r2SCAN+rVV10 gives an adatom of B on free-standing monolayer 2H-MoTe2 (remark: the same atoms are lower as another defect; not checked against measurements) a formation energy when neutral (from α-B) of 3.43 eV.